Crystal & Space group & Case & Theory & Remark & Result \\
\hline
Ti$_2$IrCo$_2$PtAl$_2$ & P$\bar{4}$m2 & neutral Ir vacancy (VIr), 32-atom simulation cell & MS-B86bl & - & average DOS within approximately ±0.4 eV of the Fermi level 0.326 states/eV per atom; spin polarisation near the Fermi level 79.01 %; total magnetization of the cell 9 μB; maximum spin magnetic moment on a single atom 1.409 μB \\
LaSnSe & I4/mmm & neutral Se vacancy (VSe), 30-atom simulation cell & rev-vdW-DF2 & - & average DOS within approximately ±0.4 eV of the Fermi level 0.499 states/eV per atom \\
SnTe$_2$ & Pa$\bar{3}$ & I-for-Te substitution (ITe), sublattice concentration 1/16 & PBEsol & doubtful: the average over energy may be far from the value at the Fermi level itself, and can even change the other way & average DOS within approximately ±0.4 eV of the Fermi level 0.296 states/eV per atom \\
IrZnIn$_2$ & P6$_3$/mmc & neutral In vacancy (VIn), 32-atom simulation cell & HSE06 & - & average DOS within approximately ±0.4 eV of the Fermi level 0.250 states/eV per atom \\